Formula & Symmetry & Case & Theory & Result & measured \\
\hline
ordered BeCl1.5I0.5 & Cm & gallium dopant on a beryllium site, substituted fraction x = 1/12 & rev-vdW-DF2 & computed widest gap in the density of states around EF 2.803 eV; computed gap between the highest occupied and lowest unoccupied levels 0.399 eV & - \\
B-niobium(V) oxide & C2/c & germanium dopant on an oxygen site (next to 3 Nb), substituted fraction x = 1/20 & DD-PBE0 & computed widest gap in the density of states around EF 2.285 eV; computed gap between the highest occupied and lowest unoccupied levels 1.368 eV & Nb2O5 (phase not stated): band gap = 3.4 eV (n-type) \\
barium metavanadate (BaV2O6) & C222 & niobium dopant on a vanadium site (site 1 of 2), substituted fraction x = 1/6 & TASK & computed widest gap in the density of states around EF 3.668 eV; computed gap between the highest occupied and lowest unoccupied levels 3.668 eV & - \\
SrPdTe & P63/mmc & S substituting for Te, 1 in 18 & HISS+SOC & computed widest gap in the density of states around EF 0.723 eV; computed gap between the highest occupied and lowest unoccupied levels 0.723 eV & - \\
tribarium silicate (Ba3SiO5) & P-43m & neutral oxygen vacancy (10-fold site), cell size N_atoms = 36 & SOGGA11-X & computed widest gap in the density of states around EF 4.108 eV; computed gap between the highest occupied and lowest unoccupied levels 1.663 eV & - \\
3R-cuprous aluminate & - & - & AM05 & computed widest gap in the density of states around EF 1.965 eV; computed gap between the highest occupied and lowest unoccupied levels 1.965 eV & - \\
AlAs4BGa2 & P-42m & neutral boron on the arsenic site, cell size N_atoms = 64 & PBEsol & computed widest gap in the density of states around EF 0.462 eV; computed gap between the highest occupied and lowest unoccupied levels 0.000 eV & - \\
B1 cadmium selenide & - & - & LAK & computed widest gap in the density of states around EF 0.308 eV; computed gap between the highest occupied and lowest unoccupied levels 0.308 eV & CdSe (hexagonal, P63mc): band gap = 1.74 eV \\
anatase titanium dioxide & - & - & HSE06 & computed widest gap in the density of states around EF 3.716 eV; computed gap between the highest occupied and lowest unoccupied levels 3.716 eV & band gap = 3.25 eV (anatase) \\
PdPbF6 & R-3m & - & PBEsol & computed widest gap in the density of states around EF 1.349 eV; computed gap between the highest occupied and lowest unoccupied levels 1.349 eV & - \\
barium metaplumbate (BaPbO3) & Imma & neutral xenon interstitial defect, cell size N_atoms = 30 & BEEF-vdW & computed widest gap in the density of states around EF 0.201 eV; computed gap between the highest occupied and lowest unoccupied levels 0.000 eV & - \\
ordered Mg0.5Cd0.5S0.5Te0.5 & R3m & manganese dopant on a cadmium site (next to 1 S and 3 Te), substituted fraction x = 1/8 & HSE06 & computed widest gap in the density of states around EF 1.122 eV; computed gap between the highest occupied and lowest unoccupied levels 1.122 eV; net spin magnetic moment per cell 5 μB; largest atomic spin magnetic moment 4.411 μB & - \\